Calculations on Cu4Zn2Sn2TeS5Se2 (space group P1) (far pair) with HISS (remark: doubtful: it includes the strain energy of another functional's geometry) yield an interaction energy of the pair (negative for attraction) of -0.120 eV.

Calculations on Mg7AuC12 (space group P1) (middle pair) with r2SCAN+rVV10 yield an interaction energy of the pair (negative for attraction) of -0.586 eV.

With DFT-HSE06, we obtain for Ni16Cu2Al27 (space group #8) (middle pair) (remark: doubtful: it includes the strain energy of another functional's geometry) an interaction energy of the pair (negative for attraction) of 0.007 eV.

Calculations on SnAl8Sr9Si18 (space group #1) (middle pair) with MACE-MPA-0 (machine-learned potential) yield an interaction energy of the pair (negative for attraction) of 0.059 eV.

Calculations on Al11Co7Ge (space group #2) (far pair) with DFT-HSE06 (remark: doubtful: it includes the strain energy of another functional's geometry) yield an interaction energy of the pair (negative for attraction) of 0.148 eV.

With EAM (force field), we obtain for Fe8Al7Pt (space group Cmmm) (middle pair) (remark: doubtful: the cells may differ in a second way, such as a distortion that only some of them made, so their differences needn't come from the stated change) an interaction energy of the pair (negative for attraction) of -0.045 eV.

With DFT-HSE06, we obtain for B24C5As (space group #8) (middle pair) (remark: doubtful: it includes the strain energy of another functional's geometry) an interaction energy of the pair (negative for attraction) of 0.040 eV.

Calculations on Mo2Nb2O9N (space group #74) (far pair) with PET-OMAD-S (machine-learned potential) yield an interaction energy of the pair (negative for attraction) of -0.076 eV.

Calculations on BiZn3Y3Cs3Se8 (space group #1) (close pair) with DFT-HSE06 (remark: doubtful: it includes the strain energy of another functional's geometry) yield an interaction energy of the pair (negative for attraction) of -1.803 eV.

With MACE-MPA-0+D3(BJ) (machine-learned potential), we obtain for Ti7AgZn6O21 (space group #1) (close pair) an interaction energy of the pair (negative for attraction) of 0.216 eV.

Calculations on Rh25Zr2 (space group #71) (close pair) with DFT-r2SCAN (remark: doubtful) yield an interaction energy of the pair (negative for attraction) of 0.387 eV.

With SevenNet-0 (machine-learned potential), we obtain for Zn7AlSc2Ca2 (space group #35) (close pair) an interaction energy of the pair (negative for attraction) of 0.025 eV.

Calculations on Ge8Ru2AsP7 (space group #1) (close pair) with DFT-PBEsol (remark: doubtful: the reference from which the result counts may be unsound) yield an interaction energy of the pair (negative for attraction) of 0.021 eV.

Calculations on Sn2Zn2Cu4SeS7 (space group #1) (close pair) with DFT-HSE06 (remark: doubtful: the reference from which the result counts may be unsound) yield an interaction energy of the pair (negative for attraction) of -0.032 eV.

With DFT-r2SCAN, we obtain for Sn2Zn2Cu4CSe7 (space group #8) (middle pair) an interaction energy of the pair (negative for attraction) of 0.129 eV.

With GFN1-xTB (tight binding), we obtain for W15Li (space group #166) (far pair) (remark: doubtful: it includes the strain energy of another functional's geometry) an interaction energy of the pair (negative for attraction) of 0.201 eV.

Calculations on BGe5N8 (space group #9) (middle pair) with PBEsol+D3 (remark: doubtful: it includes the strain energy of another functional's geometry) yield an interaction energy of the pair (negative for attraction) of -0.697 eV.

Calculations on Be3Cd12As2Se13 (space group P1) (close pair) with DFT-r2SCAN yield an interaction energy of the pair (negative for attraction) of -1.032 eV.

Calculations on Mg8C8GeN15 (space group #1) (middle pair) with DFT-PBEsol yield an interaction energy of the pair (negative for attraction) of -2.418 eV.

With DFT-r2SCAN, we obtain for Pt7SbS8 (space group #1) (far pair) an interaction energy of the pair (negative for attraction) of 0.638 eV.

With PET-MAD-S 1.6+D3(BJ) (machine-learned potential), we obtain for SnGa8Fr6 (space group #8) (far pair) (remark: doubtful) an interaction energy of the pair (negative for attraction) of 0.017 eV.

Calculations on Bi3Sb3O3AsS5 (space group #35) (middle pair) with MACE-MPA-0+D3(BJ) (machine-learned potential) yield an interaction energy of the pair (negative for attraction) of 0.914 eV.

Calculations on Ti2Al4Mg2SO11 (space group #1) (close pair) with r2SCAN+rVV10 (remark: doubtful: the reference from which the result counts may be unsound) yield an interaction energy of the pair (negative for attraction) of -0.816 eV.

Calculations on Mo9W10Hf2C21 (space group #143) (middle pair) with DFT-PBEsol (remark: doubtful) yield an interaction energy of the pair (negative for attraction) of 0.187 eV.

Calculations on In7VSe8 (space group #6) (middle pair) with HSE06+D3(BJ) (remark: doubtful: it includes the strain energy of another functional's geometry) yield an interaction energy of the pair (negative for attraction) of 0.077 eV.

With PET-OMAD-S (machine-learned potential), we obtain for In3PdTi2Zr10 (space group #99) (middle pair) an interaction energy of the pair (negative for attraction) of -0.342 eV.

With DFT-r2SCAN, we obtain for BeAl6P2As5 (space group C2) (far pair) (remark: doubtful) an interaction energy of the pair (negative for attraction) of -0.171 eV.

Calculations on Ga5Co4Ca2Ge (space group #8) (middle pair) with DFT (LDA) (remark: doubtful: it includes the strain energy of another functional's geometry) yield an interaction energy of the pair (negative for attraction) of -0.151 eV.

Calculations on Sr3V2AsO7 (space group Cm) (far pair) with DFT-r2SCAN (remark: doubtful: the reference from which the result counts may be unsound) yield an interaction energy of the pair (negative for attraction) of -0.392 eV.

With DFT-PBEsol, we obtain for Sn2Zn2Ag4S2Te5I (space group #1) (close pair) (remark: doubtful) an interaction energy of the pair (negative for attraction) of -0.349 eV.

Calculations on Al5GaGeBN8 (space group #42) (far pair) with BEEF-vdW (remark: doubtful: it includes the strain energy of another functional's geometry) yield an interaction energy of the pair (negative for attraction) of -0.804 eV.

With optB88-vdW, we obtain for Pd3K3Rb3SiC5 (space group #143) (far pair) (remark: doubtful: it includes the strain energy of another functional's geometry) an interaction energy of the pair (negative for attraction) of -0.542 eV.